formula & case & theory & remark & result \\
\hline
gas-phase reaction TaF$_{5}$ + CH$_{3}$CH$_{2}$OH → Ta(CH$_{3}$CH$_{2}$O)F$_{4}$ + HF & - & r2SCAN-D4//ωB97X-D3(BJ) & the same calculation in ωB97M-V missed its lab check on activation energies; the saddle lies below the separated products & enthalpy barrier at 298 K with respect to the free reactants on the singlet potential energy surface -21.0 kJ mol⁻¹ \\
gas-phase reaction WOClI$_{3}$ + HI → WOI$_{4}$ + HCl & - & PW6B95-D3(BJ)//ωB97X-D3(BJ) & the same calculation in ωB97M-V missed its lab check on activation energies & enthalpy barrier at 298 K with respect to the free reactants on the singlet potential energy surface 30.1 kJ mol⁻¹ \\
gas-phase protolysis MgCp2 + CH3OH → Mg(CH3O)Cp + CpH & - & PW6B95-D3(BJ)//ωB97X-D3(BJ) & the same calculation in ωB97M-V missed its lab check on activation energies; the saddle lies below the separated products & enthalpy barrier at 298 K with respect to the free reactants on the singlet potential energy surface 21.2 kJ mol⁻¹ \\
the gas-phase protolysis V(N(CH3)2)4 + CH3OH → V(N(CH3)2)3(CH3O) + HN(CH3)2 & - & PBE0-D3(BJ)//ωB97X-D3(BJ) & the same calculation in ωB97M-V missed its lab check on activation energies & ΔH‡ (298 K, doublet path, vs. separated reactants) 11.4 kJ mol⁻¹ \\
the gas-phase ligand exchange ReCl5 + SiH2I2 → ReCl4I + SiH2ClI & - & PW6B95-D3(BJ)//ωB97X-D3(BJ) (ωB97X-V for some structures) & not checked against measurements; strong spin-orbit coupling is left out & Δ‡H at 298 K (triplet PES, referenced to separated reactants) 39.5 kJ mol⁻¹ \\
gas-phase reaction Si(CH$_{3}$)$_{2}$(NH$_{2}$)$_{2}$ + NH$_{3}$ → Si(CH$_{3}$)(NH$_{2}$)$_{3}$ + CH$_{4}$ & - & CCSD(T)//ωB97X-D3(BJ) & the same calculation in ωB97M-V missed its lab check on activation energies & enthalpy barrier at 298 K with respect to the free reactants on the singlet potential energy surface 178.3 kJ mol⁻¹ \\
gas-phase reaction BBr(OH)$_{2}$ + H$_{2}$O → B(OH)$_{3}$ + HBr & - & ωB97M-V//ωB97X-D3(BJ) & this method missed its lab check on activation energies & enthalpy barrier at 298 K with respect to the free reactants on the singlet potential energy surface 28.5 kJ mol⁻¹ \\
gas-phase reaction Zr(CH$_{3}$O)Cl$_{3}$ + CH$_{3}$OH → Zr(CH$_{3}$O)$_{2}$Cl$_{2}$ + HCl & - & ωB97M-V//ωB97X-D3(BJ) & this method missed its lab check on activation energies; the saddle lies below the separated products & enthalpy barrier at 298 K with respect to the free reactants on the singlet potential energy surface 4.0 kJ mol⁻¹ \\
gas-phase reaction of AlCl3 with CH3C(O)OH to form Al(CH3C(O)O)Cl2 by proton transfer and HCl elimination & - & PBE0-D3(BJ)//ωB97X-D3(BJ) & the same calculation in ωB97M-V missed its lab check on activation energies & enthalpy barrier at 298 K with respect to the free reactants on the singlet potential energy surface -34.3 kJ mol⁻¹ \\
gas-phase reaction SiH$_{2}$FN(CH$_{3}$)$_{2}$ + HF → SiHF$_{2}$N(CH$_{3}$)$_{2}$ + H$_{2}$ & - & PBE0-D3(BJ)//ωB97X-D3(BJ) & the same calculation in ωB97M-V missed its lab check on activation energies & enthalpy barrier at 298 K with respect to the free reactants on the singlet potential energy surface 92.2 kJ mol⁻¹ \\
the gas-phase oxidative addition RhCl3 + H2O → RhH(OH)Cl3 & - & ωB97M-V//ωB97X-D3(BJ) & this method missed its lab check on activation energies; a ground state's spin is unsure & Δ‡H at 298 K (triplet PES, referenced to separated reactants) 150.5 kJ mol⁻¹ \\
Pt(CH$_{3}$)$_{2}$ + H$_{2}$S → PtH(CH$_{3}$)$_{2}$(SH) (gas phase, oxidative addition) & - & PBE0-D3(BJ)//ωB97X-D3(BJ) & the same calculation in ωB97M-V missed its lab check on activation energies & enthalpy barrier at 298 K with respect to the free reactants on the singlet potential energy surface -50.8 kJ mol⁻¹ \\
CrO$_{2}$Cl$_{2}$ + SiH(CH$_{3}$)$_{3}$ → CrH(O)$_{2}$Cl + SiCl(CH$_{3}$)$_{3}$ (gas-phase ligand exchange) & - & PW6B95-D3(BJ)//ωB97X-D3(BJ) & not checked against measurements & enthalpy barrier at 298 K with respect to the free reactants on the singlet potential energy surface 64.5 kJ mol⁻¹ \\
the gas-phase silylation Ti(N(CH3)2)2Cl2 + Si2H6 → Ti(N(CH3)2)2(SiH3)Cl + SiH3Cl & - & ωB97M-V//ωB97X-D3(BJ) & not checked against measurements & enthalpy barrier at 298 K with respect to the free reactants on the singlet potential energy surface 159.7 kJ mol⁻¹ \\
the gas-phase ligand exchange MoO2(acac)2 + SiH(CH3)3 → MoH(O)2(acac) + Si(CH3)3(OC(CH3)(CHC(CH3)(O))) & acac: acetylacetonate & r2SCAN-D4//ωB97X-D3(BJ) & not checked against measurements; part of the path wasn't followed, so the barrier may be higher & enthalpy barrier at 298 K with respect to the free reactants on the singlet potential energy surface 130.7 kJ mol⁻¹ \\
gas-phase reaction Pt(MeCp)(CH3)3 + TiCl$_{4}$ → Pt(MeCp)(CH3)2Cl + Ti(CH$_{3}$)Cl$_{3}$ & - & r2SCAN-D4//ωB97X-D3(BJ) & not checked against measurements & enthalpy barrier at 298 K with respect to the free reactants on the singlet potential energy surface 164.1 kJ mol⁻¹ \\
gas-phase reaction IrCl(CO)$_{3}$ + H$_{2}$O$_{2}$ → Ir(OOH)(CO)$_{3}$ + HCl & - & r2SCAN-D4//ωB97X-D3(BJ) & the same calculation in ωB97M-V missed its lab check on activation energies; the saddle lies below the separated products & enthalpy barrier at 298 K with respect to the free reactants on the singlet potential energy surface 39.7 kJ mol⁻¹ \\
AlH(CH$_{3}$)$_{2}$ + SiH$_{4}$ → AlH$_{2}$(CH$_{3}$) + SiH$_{3}$CH$_{3}$ (gas-phase ligand exchange) & - & PW6B95-D3(BJ)//ωB97X-D3(BJ) & not checked against measurements & enthalpy barrier at 298 K with respect to the free reactants on the singlet potential energy surface 80.6 kJ mol⁻¹ \\
the gas-phase protolysis TaH3Cp2 + CH3OH → TaH2(CH3O)Cp2 + H2 & - & ωB97M-V//ωB97X-D3(BJ) & this method missed its lab check on activation energies & enthalpy barrier at 298 K with respect to the free reactants on the singlet potential energy surface 124.0 kJ mol⁻¹ \\
gas-phase protolysis NbH3Cp2 + N2H4 → NbH3(NH2NH)Cp + CpH & - & ωB97M-V//ωB97X-D3(BJ) & this method missed its lab check on activation energies & enthalpy barrier at 298 K with respect to the free reactants on the singlet potential energy surface 133.5 kJ mol⁻¹ \\
gas-phase reaction Hf(CH$_{3}$O)I$_{3}$ + CH$_{3}$OH → Hf(CH$_{3}$O)$_{2}$I$_{2}$ + HI & - & ωB97M-V//ωB97X-D3(BJ) & this method missed its lab check on activation energies & enthalpy barrier at 298 K with respect to the free reactants on the singlet potential energy surface 3.8 kJ mol⁻¹ \\
the gas-phase protolysis TaBr3I2 + HI → TaBr2I3 + HBr & - & ωB97M-V//ωB97X-D3(BJ) & this method missed its lab check on activation energies & enthalpy barrier at 298 K with respect to the free reactants on the singlet potential energy surface 29.1 kJ mol⁻¹ \\
SiF$_{4}$ + BCl$_{3}$ → SiClF$_{3}$ + BCl$_{2}$F (gas-phase ligand exchange) & - & ωB97M-V//ωB97X-D3(BJ) & not checked against measurements & enthalpy barrier at 298 K with respect to the free reactants on the singlet potential energy surface 106.1 kJ mol⁻¹ \\
gas-phase reaction SiH(CH$_{3}$)(OCH$_{3}$)$_{2}$ + CH$_{3}$OH → SiH(OCH$_{3}$)$_{3}$ + CH$_{4}$ & - & r2SCAN-D4//ωB97X-D3(BJ) & the same calculation in ωB97M-V missed its lab check on activation energies & enthalpy barrier at 298 K with respect to the free reactants on the singlet potential energy surface 134.5 kJ mol⁻¹ \\